First-principles data

Compound & Functional & Remark & Static dielectric constant \\
\hline
amorphous 58.7Ga$_{2}$O$_{3}$–41.3SnO$_{2}$ (mol%) & r²SCAN & a learned potential made the glass & 13.7 \\